Simulation summary

Calculations on the (10-10) CLa<sub>3</sub>Sb surface [P6<sub>3</sub>/mmc] (6.0 Å thick layer) with r2SCAN yield an E<sub>surf</sub> of 0.6 J/m2. Calculations on the (100) CNNb<sub>2</sub> surface [Imm2] (6.0 Å thick layer) with PET-OMAD-S (machine-learned potential) yield an E<sub>surf</sub> of 2.8 J/m2. Calculations on the (11-20) Co<sub>2</sub>CuNi surface [R3m] (6.2 Å thick layer) with r2SCAN (remark: doubtful: it includes the strain energy of another functional's geometry) yield an E<sub>surf</sub> of 2.4 J/m2. Calculations on the (11-20) Ag<sub>2</sub>Al<sub>4</sub>CuIr surface [P3m1] (6.3 Å thick layer) with LDA (remark: doubtful: it includes the strain energy of another functional's geometry) yield an E<sub>surf</sub> of 1.7 J/m2.